## rhombohedral barium titanium oxide [R3m], Pd replacing Ba (Pd_{Ba})
DD-RSH-CAM results
distance from the Pd atom to its nearest neighbour, O (charge -1): 2.21 Å
displacement of the Pd atom from the lattice site (charge -1): 0.53 Å
distance from the Pd atom to its nearest neighbour, O (charge -2): 2.67 Å
displacement of the Pd atom from the lattice site (charge -2): 0.38 Å